First-principles data

With PBEsol ΔSCF on HSE06 geometries, we obtain for the mean line of the regular O atoms inside the amorphous Al2O3 in a stack of Al2O3/SiO2/Si(001) (remark: one small model of the interface; includes this model's interface dipole) an O 1s binding energy shift with respect to the average peak position within the amorphous SiO2 on the upper surface of the channel of -0.60 eV.